Calculated properties

r²SCAN predicts that Nb2Rh3Zn (P4/mmm) has a mean Bader charge (Nb) of 1.13 e, a mean Bader charge (Rh) of -0.88 e and a mean Bader charge (Zn) of 0.39 e.
r²SCAN gives BaNi2Si (Pmmn) a mean Bader charge (Ba) of 1.17 e, a mean Bader charge (Ni) of -0.51 e and a mean Bader charge (Si) of -0.15 e.
r²SCAN gives B2CrMo (I-4m2) a mean Bader charge (Mo) of 0.72 e, a mean Bader charge (Cr) of 0.89 e and a mean Bader charge (B) of -0.80 e.
r²SCAN predicts that Ag2AuMg3Y3 (P-62m) has a mean Bader charge (Y) of 1.58 e, a mean Bader charge (Mg) of 1.31 e, a mean Bader charge (Ag) of -2.62 e and a mean Bader charge (Au) of -3.42 e.